compound; case; functional; remark; result
outward hopping of atomic nitrogen at Si-terminated tetragonal WSi2(112); N adlayer at 4.8 at./nm² (4 at./cell), only the most weakly held atom starting below the surface, from its energetically preferred site within a depth of 2.15 Å to its preferred surface site; rev-vdW-DF2; "not checked against measurements; the saddle leads to a state with a displaced host atom"; "effective barrier for the overall process, ZPE not included 0.17 eV; zero-point vibrational energy (ZPVE) correction to the barrier height -0.01 eV; pre-exponential factor k0 of the rate coefficient at 300 °C 5.7e+12 s⁻¹"
pristine GaP(110) surface; "etch step (*P)2(*PH)GaCl → the surface without it + GaCl(g) (GaCl leaving; once the site has reacted with 1 HCl), surface area of 1.25 nm² per cell"; r2SCAN+rVV10; "not checked against measurements; a spin crossing wasn't calculated; it's only for a move to another site; the saddle may be that of another motion"; effective barrier including desorption, defined as the largest rise from any state to a later state 3.31 eV
hydroxylated hexagonal La2O3(0001) with a surface OH concentration of 10.0 × 10¹⁴ cm⁻²; reaction O-H* + ZrCp(NMe2)3 → O-Zr(C5H5)(NMe2)2* + HNMe2 (first ligand exchange), A = 1.20 nm² per surface cell; HSE06-D3(BJ)//r2SCAN+rVV10; "r2SCAN+rVV10 missed its lab check on barriers; the path ends above the lowest product, and the step's own rise may be far lower"; energetic span of the reaction path, desorption included (largest rise from any state to a later one) 0.58 eV
a-InGaZnO4 at a surface coverage of 6.9 OH/nm²; reaction OH* + aniline → NHPh* + H2O (surface group's replacement), in-plane supercell area of 1.16 nm²; HSE06-D3(BJ)//r2SCAN+rVV10; "not checked against measurements; a higher saddle may lie on the way; one patch of a glass that a learned potential made; other bonds change too; the barrier may be largely the molecule's release from another site; the path ends above the lowest product, and the step's own rise may be far lower"; overall barrier for reaction and desorption, taken as the largest uphill energy difference from any earlier to any later state 1.33 eV
F-terminated α-Al2O3(0001) (10.2 F/nm²); ligand transfer F* + SiHCl(CH3)2 → H* + SiFCl(CH3)2, which hands H to a top Al atom (originally bonded to 2 O and 2 F), surface area of 1.37 nm² per cell; r2SCAN+rVV10; "this method missed its lab check on barriers; a more strongly bound state lies off this path; the starting site has a lower form"; effective barrier including desorption, defined as the largest rise from any state to a later state 0.76 eV
inward diffusion of H at the stepped Ru(10-15) surface; the most weakly bound atom of an adsorbed layer of 9.9 H atoms/nm² (10 per cell), with the others left on the surface, from its most stable site on the surface to that up to 2.15 Å deep; r2SCAN+rVV10 on rescaled rev-vdW-DF2 geometries; not checked against measurements; effective barrier for the overall process, ZPE not included 1.17 eV
outward diffusion of F at the Si-terminated NiSi2(111) surface; the most weakly bound atom of an adsorbed layer of 5.9 F atoms/nm² (3 per cell), with the others left on the surface, from its most stable site up to 2.58 Å deep to that on the surface; BEEF-vdW on rescaled rev-vdW-DF2 geometries; "not checked against measurements; a whole plane shifted sideways, so it may depend on the slab's size; the saddle leads to a state with another adatom moved"; effective barrier for the overall process, ZPE not included 0.79 eV
outward diffusion of B at the Si/Ti-terminated TiSi(210) surface; axes b < c < a, 1.0 B atoms/nm², from its most stable site 2.15 to 4.3 Å deep to that up to 2.15 Å deep; r2SCAN+rVV10 on rescaled rev-vdW-DF2 geometries; not checked against measurements; effective barrier for the overall process, ZPE not included 1.89 eV
H in-diffusion at Si/Ti-terminated Ti5Si3(0001); θ_H = 2.1 atoms/nm², lowest surface minimum → lowest subsurface minimum ≤ 2.15 Å deep; BEEF-vdW on rescaled rev-vdW-DF2 geometries; not checked against measurements; effective barrier for the overall process, ZPE not included 0.85 eV
outward S diffusion at the Al-terminated (110) surface of γ-TiAl; indices of the four-atom cell, 1.5 S atoms/nm², from its most stable site up to 2.15 Å deep to that on the surface; BEEF-vdW on rescaled rev-vdW-DF2 geometries; "not checked against measurements; metastable, as a structure with a displaced host atom lies lower; the saddle leads to a state with a displaced host atom"; effective barrier for the overall process, ZPE not included 0.68 eV
SiO2(101) (α-cristobalite, 4.9 single silanols/nm²); "reaction O-Al(iBu)2* → O-AlH(iBu)* + Me2C=CH2 (β-hydride elimination; following O-H* + Al(iBu)3 → O-Al(iBu)2* + isobutane; the grafted Al is bonded to one O and one OH of the surface), in-plane supercell area of 1.63 nm²"; r2SCAN+rVV10; "not checked against measurements; a higher saddle may lie on the way; the path ends above the lowest product, and the step's own rise may be far lower"; overall barrier for reaction and desorption, taken as the largest uphill energy difference from any earlier to any later state 2.11 eV
(0001) surface of β-Si3N4 covered by 6.0 NH2 and 6.0 NH per nm²; reaction N-H* + Cu(hfac)2 → N-Cu(hfac)* + Hhfac (first ligand exchange), A = 1.50 nm² per surface cell; RPBE//r2SCAN+rVV10; "r2SCAN+rVV10 missed its lab check on barriers; the path ends above the lowest product, and the step's own rise may be far lower"; energetic span of the reaction path, desorption included (largest rise from any state to a later one) 1.73 eV
outward diffusion of P at the stepped Ir(211) surface; 1.4 P atoms/nm², from its most stable site up to 2.15 Å deep to that on the surface; r2SCAN+rVV10 on rescaled rev-vdW-DF2 geometries; "not checked against measurements; a host atom moved far off its site; metastable, as a structure with a displaced host atom lies lower; the saddle leads to a state with a displaced host atom"; effective barrier for the overall process, ZPE not included 0.20 eV
F-terminated m-ZrO2(-111) (18.0 F nm⁻²); ligand transfer F* + CCl4 → Cl* + CFCl3, which hands Cl to a top Zr atom (originally bonded to 5 F and 3 O), surface area of 1.33 nm² per cell; rev-vdW-DF2//r2SCAN+rVV10; "r2SCAN+rVV10 missed its lab check on barriers; other bonds change too; the product has a lower form; the saddle may be that of another motion; the starting site has a lower form; the surface is metastable, as it has a lower form"; effective barrier including desorption, defined as the largest rise from any state to a later state 1.36 eV
LiF(100); ligand transfer F* + Ga(CH3)3 → CH3* + GaF(CH3)2, which hands CH3 to a top Li atom (originally bonded to 5 F), 1.18 nm² cell; r2SCAN+rVV10; "this method missed its lab check on barriers; a higher saddle may lie on the way; no saddle was found; the ligand ends on another atom"; effective barrier including desorption, defined as the largest rise from any state to a later state 3.03 eV
(01-12) InF3; "ligand transfer F* + TiCl4 → Cl* + TiFCl3, which hands Cl to a top In atom (originally bonded to 6 F; already with 2 Cl in place of as many F), surface area of 1.17 nm² per cell"; r2SCAN+rVV10; "this method missed its lab check on barriers; a higher saddle may lie on the way; a lower path may exist; no saddle was found; the ligand ends on another atom"; effective barrier including desorption, defined as the largest rise from any state to a later state 1.74 eV
YF3(010); ligand transfer F* + Sn(acac)2 → acac* + SnF(acac), which hands acac to a top Y atom (originally bonded to 8 F), 1.66 nm² cell; RPBE//r2SCAN+rVV10; "r2SCAN+rVV10 missed its lab check on barriers; a lower path may exist; a more strongly bound state lies off this path"; effective barrier including desorption, defined as the largest rise from any state to a later state 1.11 eV
H penetration into Mo(111); 9.7 hydrogen adatoms per square nanometer (5 per cell), all left on the surface but the most weakly bound, which moves from its best surface site to its best buried site no deeper than 2.15 Å; RPBE on rescaled rev-vdW-DF2 geometries; not checked against measurements; effective barrier for the overall process, ZPE not included 1.18 eV
out-diffusion of C toward the Si/Ti-terminated C54 TiSi2(131) surface; axes a < b < c, 1.4 C atoms/nm², from its most stable site 2.15 to 4.3 Å deep to that up to 2.15 Å deep; RPBE on rescaled rev-vdW-DF2 geometries; not checked against measurements; effective barrier for the overall process, ZPE not included 0.57 eV
hydroxylated β-Ga2O3(010) with 5.8 terminal and 5.8 bridging OH/nm²; reaction O-H* + Ti(OiPr)4 → O-Ti(OiPr)3* + iPrOH (first ligand exchange), A = 1.37 nm² per surface cell; r2SCAN+rVV10; "this method missed its lab check on barriers; the path ends above the lowest product, and the step's own rise may be far lower"; energetic span of the reaction path, desorption included (largest rise from any state to a later one) 1.46 eV